Calculated properties

Within optB88-vdW//rev-vdW-DF2, the reaction MoO2Br2* → MoOBr2* + O* on Mo(110) precovered with 3.6 Br per nm² (1.12 nm² cell) (remark: the same calculation in rev-vdW-DF2 missed its lab check on clean surfaces' barriers; the layer rearranges into a higher form than its reference, and a lower one may exist) is found to have a transition-state energy relative to the gas-phase reactant of -4.12 eV and a ΔETS relative to the clean surface (gas-phase reference for both) of 0.91 eV. Within RPBE//rev-vdW-DF2, the elementary step RhCl(CO)2* → RhCl(CO)* + CO* on Rh(111) at an Cl precoverage of 6.0 nm⁻² (slab cell with a surface area of 1.01 nm²) (remark: any barrier to entering the layer is left out) is found to have a transition-state energy relative to the gas-phase reactant of 0.05 eV. the decomposition of SiH2Cl2* to SiH2Cl* + Cl* on the Co/Si termination of CoSi(100) in the presence of preadsorbed cobalt (20.5 atoms/nm²) (slab cell with a surface area of 1.17 nm²) was studied in r2SCAN+rVV10//rev-vdW-DF2 (remark: the same calculation in rev-vdW-DF2 missed its lab check on clean surfaces' barriers; the energy of spin polarization is rev-vdW-DF2's; the saddle is mainly another motion than the bond's breaking; the slab's lower magnetic state isn't used; further bonds break past the saddle), where its transition-state energy relative to the gas-phase reactant equals -0.81 eV. the decomposition of Al(CH3CH(CH2)CH3)2Cl* to Al(CH3CH(CH2)CH3)Cl* and CH3CH(CH2)CH3* on the Al/Rh-terminated (110) surface of RhAl was studied in optB88-vdW//rev-vdW-DF2 (remark: the same calculation in rev-vdW-DF2 missed its lab check), where its transition-state energy relative to the gas-phase reactant equals -1.65 eV. Within RPBE//rev-vdW-DF2, the surface reaction Al(C2H5)3(a) → Al(C2H5)2(a) + C2H5(a) on Al-terminated Al3Ti(110) with I preadsorbed at 6.4 atoms nm⁻² (slab cell with a surface area of 1.4 nm²) (remark: the barrier may be too high, as the path starts above the reactants' lowest state) is found to have a transition-state energy relative to the gas-phase reactant of 3.70 eV. Within optB88-vdW//rev-vdW-DF2, the reaction HI* → H* + I* on Al/Ni-terminated NiAl(110) precovered with 4.3 I per nm² (slab cell with a surface area of 0.94 nm²) (remark: the same calculation in rev-vdW-DF2 missed its lab check on clean surfaces' barriers; any barrier to entering the layer is left out; the top lies below the separated reactants or products) is found to have a transition-state energy relative to the gas-phase reactant of -0.34 eV. the reaction Si3H8* → SiH3SiH2* + SiH3* on Si-terminated tetragonal MoSi2(112) precovered with 16.9 Si per nm² (slab cell with a surface area of 1.24 nm²) was studied in RPBE//rev-vdW-DF2 (remark: the layer has a lower arrangement that the search missed; the surface itself rearranges; counts from the reactant's rearranged layer), where its transition-state energy relative to the gas-phase reactant equals 1.27 eV and its ΔETS relative to the clean surface (gas-phase reference for both) equals 0.24 eV. the reaction Ru(PhEt)(chd)* → Ru(cyclo[C(CH2CH2)CHCHCHCHCH])(chd)* + H* on Ru(10-15) (PhEt: ethylbenzene, chd: 1,3-cyclohexadiene) was studied in rev-vdW-DF2 (remark: this method missed its lab check), where its transition-state energy relative to the gas-phase reactant equals -5.03 eV. SiCl2I2* dissociation to SiCl2I* + I* on the NiSi(111) surface exposing both Ni and Si was studied in RPBE//rev-vdW-DF2, where its transition-state energy relative to the gas-phase reactant equals 0.50 eV. Within RPBE//rev-vdW-DF2, the HCl(a) → Cl(a) + H(a) dissociation step on the Co(0001) facet (remark: the path may rise further; only an estimate, as no saddle converged) is found to have a transition-state energy relative to the gas-phase reactant of 0.39 eV. Within RPBE//rev-vdW-DF2, SiBr4* dissociation to SiBr3* + Br* over Si-terminated TiSi(210) (lattice constants b < c < a) (remark: the saddle is mainly another motion than the bond's breaking) is found to have a transition-state energy relative to the gas-phase reactant of 0.47 eV. Within r2SCAN+rVV10//rev-vdW-DF2, Al(C2H5)3_ad → Al(C2H5)2_ad + C2H5_ad on CuAl2(001) (θ phase, Al-terminated, 2.2 preadsorbed acac/nm²) (1.83 nm² cell, acac: acetylacetonate) (remark: the same calculation in rev-vdW-DF2 missed its lab check on clean surfaces' barriers; the layer has a lower arrangement that the search missed; the surface itself rearranges; the layer rearranges into a higher form than its reference, and a lower one may exist; only an estimate, as no saddle converged) is found to have a transition-state energy relative to the gas-phase reactant of -0.47 eV.